{"compound": "IrFe5", "space_group": "#38", "method": "HSE06 hybrid DFT", "electronic DOS in a window of about ±0.2 eV centered on the Fermi energy [states/eV per atom]": 0.458, "spin polarization near EF [%]": -38.12}
{"compound": "Sn3SiS4Se4", "space_group": "#10", "system": "+1.5% biaxial strain in the (100) plane", "method": "HLE17", "calculated bandgap [eV]": 1.1}
{"compound": "Ga2In", "space_group": "#139", "system": "+3% biaxial strain in the (001) plane, other dimensions held", "method": "DFT (PBEsol)", "electronic DOS in a window of about ±0.2 eV centered on the Fermi energy [states/eV per atom]": 0.428, "Fermi-surface average of vF [10⁵ m/s]": 13.04}
{"compound": "PdPtRhCr", "space_group": "#99", "method": "r2SCAN meta-GGA", "electronic DOS in a window of about ±0.4 eV centered on the Fermi energy [states/eV per atom]": 0.819, "largest on-site spin moment [Bohr magnetons]": 2.788}
{"compound": "monoclinic Cu2SiS3", "system": "-1.5% biaxial strain in the (001) plane", "method": "DFT (PBEsol)", "atomic volume [Å^3/atom]": 17}
{"compound": "SeO2", "space_group": "Cc", "method": "HSE06+D3", "calculated smallest direct gap [eV]": 4.817, "direction-averaged hole mass mh (harmonic mean) [m₀]": 2.466}
{"compound": "AlTi3Ag3Co", "space_group": "#21", "method": "OFR2", "remark": "doubtful", "net magnetization [Bohr magnetons per atom]": 0.3}
{"compound": "Mn", "space_group": "Pm-3n", "expt.": "Mn (complex cubic, I-43m): density 7300 kg/m³ (293 K)", "method": "r2SCAN meta-GGA", "theoretical density [g/cm³]": 8.685, "nearest-neighbor distance averaged over all atoms [Å]": 2.255, "cell parameter a [Å]": 4.380, "average first-shell bond length around the Mn site [Å]": 2.524}
{"compound": "NbZrGe2", "space_group": "#187", "system": "at 5 GPa", "method": "HSE06 hybrid DFT", "calculated bandgap [eV]": 0.0}
{"compound": "TiCaO3", "space_group": "#127", "expt.": "TiCaO3 (perovskite, Pnma): formation enthalpy -1658.5 kJ/mol (298 K)", "method": "RPA@r²SCAN", "E_form [eV/atom]": -3.4}
{"compound": "Al3Ga4P3As4", "space_group": "#44", "method": "revTPSS", "remark": "doubtful: it includes the strain energy of another functional's geometry", "E_form [eV/atom]": -0.4}
{"compound": "FePd3", "space_group": "Pmmn", "system": "spins parallel", "expt.": "FePd3 (Cu3Au type, Pm-3m): ordered moment 2.7 μB (for Fe)", "method": "LDA (VWN)", "largest on-site spin moment [Bohr magnetons]": 3.202}
{"compound": "NbLi3O4", "space_group": "#217", "method": "G0W0+BSE", "exciton binding energy (lowest direct state) [eV]": 1.330, "excitation energy of the lowest-lying bright excitonic state [eV]": 5.340, "refractive index at λ = 589 nm from the Bethe–Salpeter equation": 1.962}
{"compound": "Sr2Ca2SbBiSe", "space_group": "#107", "method": "PET-MAD-S 1.6 (machine-learned potential)", "remark": "without LO-TO splitting", "highest phonon wavenumber at q = 0 (without LO–TO splitting) [cm-1]": 351}
{"compound": "β-HgS", "space_group": "#216", "system": "+3.6% uniaxial strain along [110], other dimensions held", "method": "HLE16", "median of the optical transition energies [eV]": 3.530}
{"compound": "Co6IrGe4", "space_group": "P3m1", "method": "MVS", "net magnetization [Bohr magnetons per atom]": 0.6}
{"compound": "Tl2Fe3Ti", "space_group": "#123", "method": "PET-OMat-S (machine-learned potential)", "remark": "without LO-TO splitting", "highest phonon wavenumber at q = 0 (without LO–TO splitting) [cm-1]": 235}
{"compound": "Cd6S5Se", "space_group": "#160", "system": "at 0.5 GPa", "method": "r2SCAN meta-GGA", "atomic volume [Å^3/atom]": 26}
{"compound": "Pb2Co2FeMn", "space_group": "#26", "method": "DFT-LDA", "net magnetization [Bohr magnetons per atom]": 1.3}
{"compound": "Ba6CdBiSb", "space_group": "P-6", "method": "HSE06 hybrid DFT", "remark": "doubtful: it includes the strain energy of another functional's geometry", "E_form [eV/atom]": -0.7}
{"compound": "In5FeYb", "space_group": "#123", "method": "DFT (PBEsol)", "remark": "not the ground state; 4f moments left out", "net magnetization [Bohr magnetons per atom]": 0.2}
{"compound": "SnGe", "space_group": "Amm2", "system": "-0.5% uniaxial strain along [100]", "method": "DFT-LDA", "electronic DOS in a window of about ±0.2 eV centered on the Fermi energy [states/eV per atom]": 0.372, "σ_uniaxial (tensile > 0) [GPa]": -0.584}
{"compound": "BaCa3S4", "space_group": "P4/mmm", "method": "SevenNet-l3i5 (machine-learned potential)", "E_form [eV/atom]": -2.1}
{"compound": "C10H8Cl2F2N2Pt", "space_group": "#2", "system": "at 0.5 GPa", "method": "r²SCAN+D3(BJ)", "minimum optical phonon frequency ω_min at the Γ point (imaginary modes negative) [cm-1]": 62.72}
{"compound": "RuCoNi2", "space_group": "Imm2", "method": "PET-OMat-S (machine-learned potential)", "minimum optical phonon frequency ω_min at the Γ point (imaginary modes negative) [cm-1]": 142.2}
{"compound": "ULi4O5", "space_group": "#87", "method": "r2SCAN meta-GGA", "minimum optical phonon frequency ω_min at the Γ point (imaginary modes negative) [cm-1]": 182.0, "mean high-frequency relative permittivity": 3.966, "n_avg (long-wavelength limit, mean over directions)": 1.992, "signed birefringence (nε − nω)": 0.061}
{"compound": "cubic BaTiO3", "space_group": "Pm-3m", "system": "at 16 GPa", "expt.": "BaTiO3 (phase not stated) at ambient pressure: electron mass 10 m_e (smallest effective mass, slightly oxygen-deficient)", "method": "r2SCAN meta-GGA", "electron effective mass m* [m₀]": 0.59}
{"compound": "Co2FeMnAs2", "space_group": "#26", "method": "r2SCAN meta-GGA", "remark": "doubtful: it includes the strain energy of another functional's geometry", "E_form [eV/atom]": -0.2}
{"compound": "Mg2Sr3P4", "space_group": "#12", "method": "HSE06 hybrid DFT", "calculated smallest direct gap [eV]": 0.527}
{"compound": "In2CaGeO6", "space_group": "#146", "system": "R3 order with 60% unlike pairs", "method": "MACE-MPA-0 (machine-learned potential)", "bulk modulus B0 [GPa]": 96}
{"compound": "VWNb2S8", "space_group": "#25", "method": "HSE06+D3(BJ)", "remark": "doubtful: it includes the strain energy of another functional's geometry", "E_form [eV/atom]": -1.2}
{"compound": "C22H18N4O6S2", "space_group": "#14", "system": "+0.5% uniaxial strain along [100]", "method": "r²SCAN+D3(BJ)-ATM", "strain energy [meV/atom]": 0.027, "σ_uniaxial (tensile > 0) [GPa]": 0.193}